[PBEsol on HSE06 geometries] c-elemental silicon, As–S defect pair (As_Si–S_Si), charge 0, spin 1/2, about Cs symmetry, nucleus: Si with 4 Si at 2.36 to 2.37 Å, 5.88 Å from the atom with the most spin, mean of 2 alike (remark: the cell is far too small for this state): net spin within the atom's Voronoi cell = 0.008 electrons
[PBEsol ΔSCF on r2SCAN geometries] wurtzite AlN (P63mc), Hf on Al's site next to Y on Al's site, charge +1, atom: Hf with 5 N at 2.02 to 2.77 Å, part of the defect (remark: such values missed their lab check, which had only other elements; the frozen core may make Hf's shifts 10 to 20% too large): Hf 4f core-level binding energy shift relative to substitutional Hf on the Al site in charge state +1 = -0.21 eV
[r2SCAN molecular dynamics] originally bare monoclinic ZrO2(-111) on which O has been replaced by 2 F at 0.8 per nm², recoil ejection of F from the surface, single recoil event of 8.194 eV, F knocked outward at 0° to the surface normal, starting 0.18 Å below the highest atom, 2 F-Zr bonds to the substrate, 1.33 nm² supercell at 0 K (remark: the fragment may still share charge with the slab where its flight was stopped): potential energy gain after 6.01 fs = 0.88 eV, potential energy gain after 12.57 fs = 2.33 eV, potential energy gain after 18.66 fs = 3.38 eV, potential energy gain after 26.87 fs = 4.35 eV, potential energy gain after 36.12 fs = 5.06 eV, potential energy gain after 44.61 fs = 5.48 eV
[PW6B95-D3(BJ)//ωB97X-D3(BJ)] metathesis reaction WHF5 + SiH4 → WH2F4 + SiH3F in the gas phase (remark: not checked against measurements): H(TS) − H(separated reactants) at 298 K on the singlet (S = 0) surface = 18.5 kJ/mol
[HSE06] N replacing O near the interface between an Al2O3 overlayer and GaN(0001), 1.1 Å deep in a-Al2O3 on N-face GaN (000-1), interface 2, 3 Al neighbours (remark: one site in one model; this method missed its lab check): optical (vertical) defect level for charge 0 → -1, referenced to the valence band edge of GaN = 2.90 eV, E(q = -1, geometry of q = 0) − E(q = -1, relaxed geometry) = 0.98 eV, optical (vertical) defect level for charge -1 → 0, referenced to the valence band edge of GaN = 0.98 eV, E(q = 0, geometry of q = -1) − E(q = 0, relaxed geometry) = 0.94 eV, mass-weighted distortion ΔQ (0/-1) = 1.4 amu^½ Å
[HSE06 on r2SCAN geometries] amorphous InGaZnO4 of low density (4.75 g/cm³), In atom (neighbours O at 2.17, 2.18, 2.20 and 2.30 Å; nearest metal Zn at 3.07 Å; 5.39 Å from the defect) with the most spin in its sphere at an O vacancy (charge +1; the missing O was bonded to 1 In, 1 Ga and 2 Zn; nearest metals Ga at 2.0 Å, In at 2.1 Å, Zn at 2.7 Å, Zn at 2.8 Å and In at 3.3 Å) (remark: a learned potential made the glass; this form is never the stable one in HSE06): integrated s spin density within the atom's PAW sphere = 0.136 electrons, p spin population ρ_p inside the atom's PAW sphere = 0.042 electrons, d contribution to the atomic spin moment inside the PAW sphere = 0.009 electrons
[r2SCAN] theta-aluminum(III) oxide, N–H defect pair (N_O–H_i), Cs-symmetric center with net charge 0 at a 3-coordinated oxygen position: H-N bond distance at the defect site = 1.011 Å, H...O separation between the hydrogen of the defect and the closest acceptor it points towards = 2.221 Å, total magnetic moment (spin contribution) = 0 Bohr magnetons
[PBEsol ΔSCF on HSE06 geometries] amorphous Al2O3/amorphous InGaZn4O7 heterostructure, O atom (bonded to 1 H at 0.98 Å and 2 Al at 1.80 to 1.86 Å; bonded to the added H; 3.1 Å into the amorphous Al2O3 from the interface) at an O vacancy with added H (charge +3; 3.7 Å into the amorphous Al2O3 from the interface) in a stack (remark: atoms' shifts narrowly missed their lab check; one small model of the interface; includes a wider rearrangement of the stack; atoms move off their sites; the passivant doesn't stay bonded at the defect; a lower structure may be missing): oxygen 1s binding energy minus its average over the interior of the amorphous Al2O3 lacking the defect = 2.52 eV, initial-state term of the O 1s XPS chemical shift, measured from the mean peak position within the amorphous Al2O3 layer of the model without the defect = 2.12 eV, final-state term in ΔE_B(O 1s), taking the interior mean of the defect-free amorphous Al2O3 as zero = 0.40 eV
[r2SCAN-D4/SMD//B3LYP-D4 with no outer waters] aqueous conversion of [Pb(SO4)(OH)(H2O)]⁻ (distorted trigonal pyramidal, singlet, ligand bound by 1 sulfuryl O) to [Pb(SO4)(OH)]⁻ (trigonal pyramidal, singlet, ligand bound by 2 sulfuryl O), balanced by liquid water; ligand, in any protonation state: sulfate (remark: not checked against measurements): change in standard Gibbs free energy at 25 °C = 0.0 kJ/mol
[r2SCAN] amorphous In-Ga-Zn-O (In:Ga:Zn = 2:1:3), Zn atom (bonded to 4 O; 3.83 Å from the defect) at interstitial H (charge -1; as a hydroxyl; nearest metals Zn at 2.3 Å, Zn at 2.4 Å, Ga at 2.7 Å, Zn at 2.9 Å and Ga at 3.0 Å) (remark: not checked against measurements; a learned potential made the glass; it may ionize in a larger cell; metals trap two of the electrons, and in HSE06 such forms are almost never as stable as charge +1; without the cell's charged background, about 0.2 eV higher per unit of positive charge; with the core hole its sign may differ): initial-state Zn 1s core-level shift (CLS) from the mean Zn binding energy in the defect-free film = 0.29 eV, ΔE_B(Zn 1s, initial state) with respect to the same site in the defect-free cell = -0.15 eV
[HSE06] a Si vacancy near the interface of Si3N4 on Si(111), 7.0 Å into the Si from interface 1, at a site bonded to 4 Si (remark: one site in one model; one charge is only metastable; this method missed its lab check): trap energy E_T − E_V for the +2/+1 transition, referenced to the Si valence band = -0.10 eV, (+2/+1) charge transition level below the CBM of Si = 1.23 eV, ε(+2/+1) − E_VBM, a-Si3N4 = 1.34 eV, (+2/+1) charge transition level below the CBM of amorphous Si3N4 = 3.11 eV, trap energy E_T − E_V for the +1/0 transition, referenced to the Si valence band = -0.07 eV, (+1/0) charge transition level below the CBM of Si = 1.20 eV
[r2SCAN] amorphous In-Ga-Zn-O (In:Ga:Zn = 1:2:1), O atom (bonded to 2 In, 1 Ga and 1 Zn; to 2 In and 2 Ga without the defect; 2.42 Å from the defect) at an O vacancy (charge 0; the missing O was bonded to 1 In and 2 Zn; nearest metals Zn at 1.6 Å, In at 1.6 Å, Zn at 1.9 Å, Ga at 3.4 Å and Ga at 3.6 Å) (remark: such values missed their lab check; a learned potential made the glass): ¹⁷O quadrupole coupling constant (C_Q) = 3.20 MHz, EFG tensor asymmetry = 0.58
[harmonic transition-state theory on RPBE//rev-vdW-DF2] reaction RuCl2(CO)3* → RuCl2(CO)2* + CO* on Ru/Si-terminated CsCl-type RuSi(110) precovered with 3.1 N(CH3)2 per nm², surface cell area 0.97 nm² (remark: the surface itself rearranges; the layer rearranges into a higher form than its reference, and a lower one may exist; may be too fast, as any rise to the separated fragments isn't counted; further bonds break past the saddle): log10 k_f(200 °C) in s⁻¹ = 7.9, log10 k_f(300 °C) in s⁻¹ = 8.7, log10 k_f(400 °C) in s⁻¹ = 9.3, log₁₀ of the reaction probability per gas-surface collision at 300 °C, without blocking by the layer = -10.1
[HSE06] (Mg, W)-codoped t-ZrO2 (P42/nmc) with dopants on 6.25% and 6.25% of cation sites, respectively, 0 GPa, Zr28Mg2W2O64 quasirandom supercell, single configuration (remark: not checked against measurements; the tetragonal cell is distorted, and is tetragonal only on average): calculated energy band gap (counting any defect levels) = 4.50 eV
[HISS] regular Zn atom (as a self-trapping site) near the interface of amorphous HfO2 on amorphous InGaZn4O7, d = 6.8 Å from interface 1 into a-InGaZn4O7, local coordination 4 × O (remark: one site in one model; shallow levels aren't counted): charge state stable throughout the band gap of amorphous InGaZn4O7 = 0.00 e
[TASK on r2SCAN geometries] BAs (F-43m) with Zn on 1.56% of the B sites (5.7×10²⁰ cm⁻³), periodic array of neutral dopants, at the undoped r2SCAN lattice, no spin-orbit coupling (remark: not checked against measurements): band velocity at E_F normalised to the undoped value after correction for band folding by the dopant array = 0.92, Bloch spectral weight of the unfolded band at the Fermi level E_F = 78 %, relative Zn weight in the band's Fermi-surface states = 5.1 %, pre-doping band weight on the replaced atom at E_F = 0.7 %